compound; case; method; remark; result
Si substituting for Ti in amorphous TiN; site average; PBEsol on r2SCAN geometries; "not checked against measurements; a learned potential made the glass"; E_sub (vs. bulk Si and bulk Ti) 2.52 eV
substitutional Pd at a top-layer Si site of the Si-terminated C54-TiSi2(111) surface; axes chosen so that a < b < c; BEEF-vdW on rescaled rev-vdW-DF2 geometries; "the same calculation in rev-vdW-DF2 missed its lab check on pure metals; the clean surface is partly reconstructed; metastable, as the impurity lies lower away from the site"; "E_sub (Pd replacing Si, solid Pd and Si as references) 0.25 eV; energy of segregation from the corresponding site 4.4 Å deep to this site (negative if favorable) -0.58 eV"
one Ir atom replacing one Si atom 6.1 Å under the Si-terminated (111) face of CoSi2; -; r2SCAN+rVV10 on rescaled rev-vdW-DF2 geometries; "the same calculation in rev-vdW-DF2 missed its lab check on pure metals; the thin clean slab is slightly more stable with its upper planes slid"; E_sub (Ir replacing Si, solid Ir and Si as references) 0.41 eV
Ga-doped stepped Ir(211) (one dopant atom on the Ir site 2.2 Å below the surface); -; r2SCAN+rVV10 on rescaled rev-vdW-DF2 geometries; the same calculation in rev-vdW-DF2 missed its lab check on pure metals; "Ga-on-Ir defect formation energy E_f (chemical potentials: gas-phase GaH3 − 3/2 H2 for Ga, elemental solid for Ir) -2.43 eV; energy of segregation from the corresponding site 4.6 Å deep to this site (negative if favorable) -0.55 eV"
S in place of one Rh atom 0.5 Å below the Si-terminated MnP-type RhSi(011) surface; axes b < a < c, S relaxes off the site; BEEF-vdW on rescaled rev-vdW-DF2 geometries; "the same calculation in rev-vdW-DF2 missed its lab check on pure metals; metastable, as the impurity lies lower away from the site"; "substitution energy ΔE_sub (S reservoir: H2S gas minus H2, Rh reservoir: solid Rh) 1.17 eV; energy of segregation from the corresponding site 3.3 Å deep to this site (negative if favorable) -1.73 eV"
one tin atom incorporated on the nickel sublattice of NiSi at 3.3 Å below the Ni/Si-terminated (010) face; lattice constants ordered b < a < c; rev-vdW-DF2; "this method missed its lab check on pure metals; metastable, as a structure with a displaced host atom lies over 1 eV lower"; "substitution energy (Sn taken from solid α-Sn, Ni returned to ferromagnetic solid Ni) 3.81 eV; energy of segregation from the corresponding site 5.0 Å deep to this site (negative if favorable) -0.16 eV"
one In-for-Si substitution 4.4 Å deep in tetragonal MoSi2(112) with Si termination; -; r2SCAN+rVV10 on rescaled rev-vdW-DF2 geometries; the same calculation in rev-vdW-DF2 missed its lab check on pure metals; In-on-Si defect formation energy E_f (chemical potentials: gas-phase InH3 − 3/2 H2 for In, elemental solid for Si) 0.14 eV
single Zn-for-Rh substitution in the uppermost atomic plane of Rh(110); -; BEEF-vdW on rescaled rev-vdW-DF2 geometries; the same calculation in rev-vdW-DF2 missed its lab check on pure metals; "E_sub (Zn replacing Rh, solid Zn and Rh as references) -1.31 eV; energy of segregation from the corresponding site 5.2 Å deep to this site (negative if favorable) -0.74 eV"
P in place of one Al atom in the top plane of the Al-terminated RuAl(100) surface; -; BEEF-vdW on rescaled rev-vdW-DF2 geometries; the same calculation in rev-vdW-DF2 missed its lab check on pure metals; "P-on-Al defect formation energy E_f (chemical potentials: gas-phase PH3 − 3/2 H2 for P, elemental solid for Al) -0.22 eV; energy of segregation from the corresponding site 5.8 Å deep to this site (negative if favorable) -0.03 eV"
Sn-doped Pd(111) (one substitutional dopant, site 4.5 Å below the surface); -; BEEF-vdW on rescaled rev-vdW-DF2 geometries; the same calculation in rev-vdW-DF2 missed its lab check on pure metals; Sn-for-Pd substitution energy vs. α-Sn(s) and Pd(s) -2.26 eV
Zr in place of one Ir atom 4.4 Å below the Al/Ir-terminated IrAl(110) surface; -; r2SCAN+rVV10 on rescaled rev-vdW-DF2 geometries; the same calculation in rev-vdW-DF2 missed its lab check on pure metals; E_sub (Zr replacing Ir, solid Zr and Ir as references) 2.49 eV
one molybdenum atom incorporated on the cobalt sublattice of CoSi at 0.1 Å below the Co/Si-terminated (100) face; -; r2SCAN+rVV10 on rescaled rev-vdW-DF2 geometries; "the same calculation in rev-vdW-DF2 missed its lab check on pure metals; the slab may have a lower magnetic state; the clean slab may be magnetic"; Mo-on-Co substitutional formation energy E_form with chemical potentials from the elemental solids (Co ferromagnetic) 1.06 eV